Simulation summary

We ran rev-vdW-DF2 on a sheet of SnO in Pmn21 (3 layers) and found that its hole mass (harmonic mean over directions) is 2.323 m_e.